Calculated properties

MACE-MPA-0 (machine-learned potential) run on ordered LaAl0.25Ga0.75 (space group Cm, No. 8) (remark: doubtful: the cell and its end members may not have kept one structure) finished: formation energy referenced to the Cmcm phases of LaGa and LaAl = -0.825 meV atom⁻¹
HSE run on ordered SrAuAs0.75P0.25 (space group Imm2, No. 44), -1.5% biaxial strain in the (001) plane finished: lattice parameter a = 6.068 Å, length of lattice vector b = 12.84 Å, unit-cell parameter c = 7.902 Å, density = 7.521 g cm⁻³, mean NN distance = 2.678 Å, shortest bond length from As to its first coordination sphere = 2.496 Å
HSE run on PbSn2SiO8 (space group Imm2, No. 44), on the lattice of Sn2GeSiO8 finished: calculated lowest direct band-gap energy E_dir = 3.320 eV
HSE run on HfBa2S2Se2 (space group I4/mmm, No. 139), +2.4% biaxial strain in the (001) plane finished: lowest zone-center optical phonon frequency (negative if imaginary) = 46.06 1/cm
GGA-PBEsol run on cesium tin gallium chloride CsSnGaCl6 (space group P312, No. 149) finished: effective mass of electrons = 1.37 m₀
PET-OMat-S (machine-learned potential) run on ScNbAl4 (space group F-43m) finished: longitudinal acoustic velocity (polycrystalline average) = 7.621 km s⁻¹, polycrystalline transverse sound velocity = 4.788 km s⁻¹, θ_D from the mean sound velocity = 610.9 K
HSE run on scandium aluminum nitride Sc2AlN3 (space group I4/mmm, No. 139), at 3 GPa finished: calculated band-gap energy = 1.3 eV
GGA-PBEsol run on Pd-Zn compound Pd3Zn (space group Pm-3m, No. 221) finished: V/N = 14 Å3/atom
r²SCAN run on beryllium telluride BeTe (space group F-43m, No. 216) finished: formation energy = -0.5 eV atom⁻¹
HSE run on Ca2O2Br3 (space group C2/m, No. 12) finished: V/N = 27 Å3/atom
r²SCAN run on BaLaO (space group P4/nmm) finished: lattice parameter a = 4.208 Å, unit-cell parameter c = 13.67 Å, density = 4.009 g cm⁻³, mean NN distance = 2.995 Å
HSE run on Ge7Si (space group Cm) finished: calculated lowest direct band-gap energy E_dir = 0.896 eV
GGA-PBEsol run on ordered CdS0.25Se0.75 (space group R-3m, No. 166) finished: V/N = 22 Å3/atom
MACE-MPA-0 (machine-learned potential) run on YInOSe2 (space group P4/nmm) finished: formation energy = -1.8 eV atom⁻¹
r²SCAN run on ordered Mg0.5Zn0.5S0.75Se0.25 (space group P3m1, No. 156) (remark: without LO-TO splitting) finished: highest Γ-point phonon frequency = 390 1/cm
HSE06+D3(BJ) run on tin molybdenum sulfide SnMoS4 (space group R3m, No. 160) finished: calculated band-gap energy = 0.5 eV